Computed values

lanthanum cerium oxide (La2CeO5) in R-3m, no. 166
functional: r2SCAN meta-GGA
volume: 15.3 Å³/atom

iron chromium oxide (FeCrO3) in P21/c, no. 14
functional: r2SCAN+U
volume: 9.9 Å³/atom

silver cobalt titanium sulfide (AgCoTiS4) in Imma, no. 74
functional: r2SCAN meta-GGA
volume: 18.1 Å³/atom

Pb3BrF5 in P21/m, no. 11
functional: DFT (PBE)
volume: 20.1 Å³/atom